DFT results

unsupported 6-cation-layer slab model of the brookite TiO2 (001) surface, indexing cell: 9.2 × 5.4 × 5.1 Å, in-plane lattice: relaxed, reference area: as cut, surfaces: bare | one-shot HSE06 on r2SCAN+rVV10 orbitals and geometries (remark: not checked against measurements; these methods wrongly put other TiO2 phases below rutile) | energy relative to the bulk rutile (P42/mnm) phase 199.5 meV per cation | energy of the crystal that it was cut from relative to the bulk rutile (P42/mnm) phase -42.7 meV per cation